Computed values

The Hf–N complex (HfLa–NO) in A-type lanthanum(III) oxide (defect charge +3, O site with CN = 4, C1 point symmetry) was studied in PBEsol at r2SCAN's lattice, where its bond length r(N–O) in the defect centre equals 1.359 Å.
The N–W complex (NO–WHf) in ordered Hf0.5Zr0.5O2 (Pc) (C1-symmetry defect of charge +3 at a 3-fold coordinated oxygen site, polar orthorhombic structure with alternating (001) layers of hafnium and zirconium) was studied in PBEsol at r2SCAN's lattice (remark: the structure may be metastable in r2SCAN), where its bond length r(N–O) in the defect centre equals 1.447 Å.
Mg on Sc's site next to N on O's site in cubic Sc2O3 (Ia-3) (charge +1, C1 symmetry) was studied in PBEsol at r2SCAN's lattice, where its bond length r(N–O) in the defect centre equals 1.393 Å and its average Mg–O bond length over 4 bonds to the defect Mg equals 2.059 Å.